At the r2SCAN+rVV10 level, MgC<sub>20</sub>N<sub>2</sub>F<sub>28</sub> (P-1) shows an electron density of states mass of 1.2 m_e, an effective density of conduction states at 300 K of 3.2e+19 per cm³, a distance to the next conduction band of 0.35 eV, a hole density of states mass of 16 m_e, an effective density of valence states at 300 K of 1.6e+21 per cm³ and a distance to the next valence band of 0.11 eV.
According to r2SCAN+U, Mg<sub>2</sub>CrTaO<sub>6</sub> (P2<sub>1</sub>/m) has an electron density of states mass of 1.2 m_e, an effective density of conduction states at 300 K of 3.3e+19 per cm³, a distance to the next conduction band of its spin of 0.15 eV, a hole mass of 3.9 m_e, a hole density of states mass of 6.0 m_e and an effective density of valence states at 300 K of 3.7e+20 per cm³.
At the r2SCAN+rVV10 level, MgCd<sub>5</sub>P<sub>2</sub>Cl<sub>6</sub> (P-3m1) shows an electron density of states mass of 0.29 m_e, an effective density of conduction states at 300 K of 3.9e+18 per cm³, a distance to the next conduction band of 0.97 eV, a hole mass of 19 m_e, a hole density of states mass of 18 m_e and an effective density of valence states at 300 K of 1.9e+21 per cm³.
According to r2SCAN+U, MoO(PO<sub>4</sub>) (Pnma) has an electron density of states mass of 2.3 m_e, an effective density of conduction states at 300 K of 8.6e+19 per cm³, a distance to the next conduction band of its spin of 0.19 eV, a hole mass of 6.5 m_e, a hole density of states mass of 8.0 m_e and an effective density of valence states at 300 K of 5.6e+20 per cm³.
At the r2SCAN+rVV10 level, C11H18F3NO3 (P21/m) shows an electron density of states mass of 17 m_e, an effective density of conduction states at 300 K of 1.8e+21 per cm³, a distance to the next conduction band of 0.00 eV, a hole mass of 9.7 m_e, a hole density of states mass of 12 m_e and an effective density of valence states at 300 K of 1e+21 per cm³.
At the DFT (r2SCAN) level, chalcomenite (CuSeO<sub>3</sub>·2H<sub>2</sub>O) shows an electron density of states mass of 10 m_e, an effective density of conduction states at 300 K of 8.3e+20 per cm³, a distance to the next conduction band of its spin of 0.04 eV, a hole mass of 13 m_e, a hole density of states mass of 13 m_e and an effective density of valence states at 300 K of 1.1e+21 per cm³.
At the DFT (r2SCAN) level, RbSnO(AsO<sub>4</sub>) (Pna2<sub>1</sub>) shows an electron density of states mass of 0.39 m_e, an effective density of conduction states at 300 K of 6.1e+18 per cm³, a distance to the next conduction band of 0.86 eV, a hole mass of 3.8 m_e, a hole density of states mass of 5.9 m_e and an effective density of valence states at 300 K of 3.6e+20 per cm³.
At the r2SCAN+rVV10 level, C<sub>13</sub>H<sub>16</sub>N<sub>2</sub>S (P-1) shows an electron density of states mass of 4.7 m_e, an effective density of conduction states at 300 K of 2.5e+20 per cm³, a distance to the next conduction band of 0.02 eV, a hole mass of 7.3 m_e, a hole density of states mass of 6.6 m_e and an effective density of valence states at 300 K of 4.3e+20 per cm³.
According to r2SCAN+rVV10, K5AuBr4 (C2/m) has an electron density of states mass of 4.0 m_e, an effective density of conduction states at 300 K of 2e+20 per cm³, a distance to the next conduction band of 0.64 eV, a hole mass of 3.3 m_e, a hole density of states mass of 8.2 m_e and an effective density of valence states at 300 K of 5.9e+20 per cm³.
According to r2SCAN+rVV10, C17H15BF2N2O2 (P-1) has an electron density of states mass of 14 m_e, an effective density of conduction states at 300 K of 1.3e+21 per cm³, a distance to the next conduction band of 0.00 eV, a hole mass of 28 m_e, a hole density of states mass of 13 m_e and an effective density of valence states at 300 K of 1.2e+21 per cm³.
According to DFT (r2SCAN), Ag2BiF6 (C2/m) has an electron density of states mass of 10 m_e, an effective density of conduction states at 300 K of 8.1e+20 per cm³, a distance to the next conduction band of its spin of 3.47 eV, a distance to the conduction bottom of the other spin of 3.43 eV, a hole mass of 5.0 m_e and a hole density of states mass of 6.0 m_e.
According to r2SCAN+rVV10, C<sub>16</sub>H<sub>14</sub>CoN<sub>2</sub>O<sub>5</sub> (P-1) has an electron density of states mass of 8.6 m_e, an effective density of conduction states at 300 K of 6.3e+20 per cm³, a distance to the next conduction band of its spin of 0.03 eV, a hole density of states mass of 23 m_e, an effective density of valence states at 300 K of 2.7e+21 per cm³ and a distance to the next valence band of its spin of 0.01 eV.